Simulation summary

Formula & Theory & Activation barrier relative to the adsorbed reactant [eV] \\
\hline
H-transfer step from adsorbed CH$_3$C(CH)(O)O to the Ir(100) surface, CH$_3$C(CH)(O)O* → CH$_3$C(C)(O)O* + H* & RPBE//rev-vdW-DF2 & 0.71 \\